According to ωB97M-V/SMD//B3LYP-D4 with 12 explicit outer waters, the solution-phase equilibrium C$_2$H$_6$O$_7$P$_2$²⁻ + [Zn(H$_2$O)$_6$]²⁺ ⇌ [Zn(C$_2$H$_6$O$_7$P$_2$)(H$_2$O)$_4$]⁰ + 2 H$_2$O (solvent: water) (ligand, in any protonation state: 1-hydroxyethane-1,1-diphosphonate) (remark: this method missed its lab check; the method's mean absolute error on like measurements is 2.5 log units) has a base-10 logarithm of the binding constant K at 25 °C of 6.0 and a standard reaction free energy ΔG° at 25 °C of -34.3 kJ/mol.

At the harmonic transition-state theory on r²SCAN+rVV10//rev-vdW-DF2 level, the reaction Co(tmeda)(C2H4)Cl* → Co(tmeda)Cl* + C2H4* on Co(0001) (tmeda: tetramethylethylenediamine) (remark: the same calculation in rev-vdW-DF2 missed its lab check on barriers; a pose with a barely broken bond is lower; its magnetic state may differ from rev-vdW-DF2's; only an estimate, as no saddle converged) shows a base-10 logarithm of the per-site reverse rate constant in s⁻¹ at 300 °C and unit coverages of 7.9.

According to r2SCAN, the recoil ejection of Mg from the surface of MgO(100) slab, bare before O was replaced by 2 F at 5.7 per nm² (Mg launched straight out along the surface normal, 3×Mg-O + 2×Mg-F bonds, 2.27 Å under the highest atom, A = 1.41 nm², T = 0 K) has a mean d_Mg-O to the surface prior to the kick of 2.03 Å, a mean d_Mg-F to the surface prior to the kick of 1.96 Å, a Bader charge on the kicked Mg atom before the kick of 1.68 e, a mean Bader charge on the bonded F neighbors before the kick of -0.88 e and a mean Bader charge on the bonded O neighbors before the kick of -1.65 e.

According to a mean-field microkinetic model on rev-vdW-DF2 (worse than guessing on published processes), thermal ALD of RuAl on Al/Ru-terminated RuAl(110) from Ru(dmbd)(CO)3, then Al(CH3)3 (doses: 10 Pa for 2 s then 100 Pa for 10 s, with 5 s purges, dmbd: 2,3-dimethylbutadiene) (remark: this model missed its lab check; the model has no sink for the precursor's carbon, so any that stays limits growth; no growth of RuAl, with solid C favoured; that may be false, as this functional puts deposition too far uphill) has a net Al deposition per ALD cycle at 300 °C of 0.00 atoms/nm² and a net Ru deposition per ALD cycle at 300 °C of 0.00 atoms/nm².

According to r²SCAN on HSE06 geometries, Pd on Sn's site in rutile SnO2 in P42/mnm (charge +1, spin 1/2, about C2v symmetry, nucleus: Sn with 6 O at 2.05 to 2.10 Å, 5.49 Å from the atom with the most spin, mean of 2 alike) has a Voronoi atomic spin population ρ of -0.002 electrons.

According to RPBE ΔSCF on r²SCAN+rVV10 geometries, a C atom (bonded to 3 C, and to Rh of the surface) of intact adsorbed Ru(EtCp)2 on clean Rh(111) (surface concentration Γ = 1.01 nm⁻²) (remark: its lab check passed, but had no case like this; partly dissociated, with a bond stretched by over 18%) has a binding energy of the C 1s photoemission line (zero at the Fermi level, calibrated using one measured line) of 284.35 eV.

At the r2SCAN level, oxygen diffusing interstitially in hexagonal AlTi$_2$N in P6$_3$/mmc, hexagonal (highest-energy transition state of (001) in-plane migration, O with 2 Al and 1 Ti neighbors) shows an energy ħω of the lower of the two O modes transverse to the diffusion path (frozen lattice) of 57 meV and a higher O vibrational frequency ħω normal to the jump path in a rigid host lattice of 65 meV.

At the transition-state theory with Eckart tunneling on ωB97M-V//ωB97X-D3(BJ) level, the gas-phase ligand exchange SiH2I2 + Ga(CH3)3 → SiHI2CH3 + GaH(CH3)2 (remark: not checked against measurements) shows a log10 k at 100 °C (high-pressure limit, k in cm³ molecule⁻¹ s⁻¹) of -27.9, a log10 k at 200 °C (high-pressure limit, k in cm³ molecule⁻¹ s⁻¹) of -25.3, a log10 k at 300 °C (high-pressure limit, k in cm³ molecule⁻¹ s⁻¹) of -23.6 and a log10 k at 400 °C (high-pressure limit, k in cm³ molecule⁻¹ s⁻¹) of -22.3.

According to HSE06 ΔSCF on r²SCAN+rVV10 geometries, a Zr atom (in Cl3Zr; bonded to 3 Cl, and to 2 O of the surface) of the adsorbed product of the step O-H* + ZrCl4 → O-ZrCl3* + HCl on TiO$_2$(001) (anatase, hydroxylated, terminal OH at 4.7 nm⁻²) (surface concentration Γ = 0.78 nm⁻²) (remark: its lab check passed, but had no case like this; the real surface's full reconstruction is left out; its calibration, in a metal, may not carry over; the product may have lower forms; less sure for a transition metal in a compound) has a Zr 3d5/2 binding energy (referenced to the vacuum level of the adsorbate-free surface, calibrated to one measured line) of 187.71 eV.

At the HSE06 on r²SCAN geometries level, an O atom (bonded to 1 In and 3 Zn; 2.53 Å from the defect) at interstitial H (charge -1; as H on metal; nearest metals Zn at 1.6 Å, Zn at 1.8 Å, Zn at 2.5 Å, In at 2.9 Å and Zn at 3.3 Å) in amorphous oxide of In and Zn in the atomic ratio 1:2 (remark: such values missed their lab check; a learned potential made the glass; usually not the lowest form at this charge) shows an electric quadrupole coupling constant C_Q of the O-17 nucleus of -1.81 MHz.

At the r²SCAN ΔSCF on r²SCAN+rVV10 geometries level, a Zr atom (bonded to 4 N, and to 2 O of the surface) of intact adsorbed Zr(NEtMe)4 on surface-hydroxylated m-ZrO$_2$($\bar{1}$11) (4.5 OH_br/nm²) (surface concentration Γ = 0.75 nm⁻²) (remark: its lab check passed, but had no case like this; a bond of the surface opens; less sure for a transition metal in a compound) shows a Zr 3d5/2 binding energy shift relative to the substrate peak of -0.38 eV, an initial-state component of the Zr 3d5/2 binding energy shift with respect to the substrate line of -0.11 eV and a final-state contribution to the Zr 3d5/2 core-level shift relative to the substrate peak of -0.27 eV.

At the rev-vdW-DF2//r²SCAN+rVV10 level, the etch step (*Si)3SiH + Br(g) → (*Si)3Si• + HBr(g) (Br• taking H) on Si(111), with one H on each top Si atom (1.15 nm² cell) (remark: r2SCAN+rVV10 missed its lab check on barriers; a barrierless path may exist; semilocal DFT tends to lower or remove radicals' barriers; the saddle may be that of another motion; without the halogen atom's spin-orbit coupling) shows a barrier height relative to the separated reactants of -0.87 eV.

According to r²SCAN ΔSCF, La on Al's site next to Si on Al's site in α-Al2O3 in R-3c (charge +1, atom: O with 1 Si at 1.84 Å, 2 Al at 1.85 to 1.92 Å and 1 La at 2.52 Å, 1.8 Å from the defect) (remark: such values missed their lab check) has an O 1s core-level shift relative to the perfect crystal of 0.30 eV, an initial-state contribution to the O 1s core-level shift relative to the perfect crystal of 0.51 eV and a final-state contribution to the O 1s core-level shift relative to the perfect crystal of -0.21 eV.

At the rev-vdW-DF2 level, Au_ad on free-standing ML BiOCl (remark: depends on the cell's size; the same atoms are lower as another defect; one charge is never the lowest in HSE06 (negative U); its spin or shape changed in this method; such values missed their lab check) shows an acceptor ionization energy (0/-) of 2.41 eV, a (0/-) defect level below the bottom of the conduction band of 0.34 eV and an ε(0/-1) − E$_{vac}$ of -5.25 eV.

At the r2SCAN level, an O atom (bonded to 2 Ga and 1 Zn; 3.90 Å from the defect) at interstitial H (charge -1; as a hydroxyl; nearest metals Ga at 2.4 Å, Zn at 2.6 Å, Zn at 2.7 Å, Zn at 3.1 Å and Ga at 3.2 Å) in amorphous oxide of Ga and Zn in the atomic ratio 2:1 (remark: such values missed their lab check; a learned potential made the glass; metals trap two of the electrons; the sign means little, as η is near 1) shows an electric quadrupole coupling constant C_Q of the O-17 nucleus of 5.36 MHz and an electric-field-gradient (EFG) asymmetry η of 0.92.

According to r²SCAN+rVV10, a C atom (bonded to H, C and S; one of 2 alike) of intact adsorbed thiophene on pristine monoclinic HfO$_2$($\bar{1}$11) (surface concentration Γ = 0.76 nm⁻²) has a C-H bond distance of 1.08 Å, a C-C bond distance of 1.37 Å, a C-S bond distance of 1.73 Å and a height relative to the topmost heavy atom of the surface before adsorption of 1.5 Å.